Simulation summary

| formula | space group | case | method | remark | unpaired electrons outside 4f shells (charge -3) |
|---|---|---|---|---|---|
| Si2CN4 | Aea2 | substitutional Er impurity at the C site | r2SCAN meta-GGA | a lower state may be missing | 0.0 |